Compound & Symmetry & Case & Method & Remark & E$_{bind}$ (> 0 attractive, < 0 repulsive) [eV] \\
\hline
cubic Mo & Im-3m & W-O pair (W on Mo's site and interstitial O), supercell of 108 sites, pair distance 4.85 Å, 1 shared host neighbour, O with 6 neighbouring Mo & RPBE on rescaled r2SCAN geometries & not checked against measurements & 0.008 \\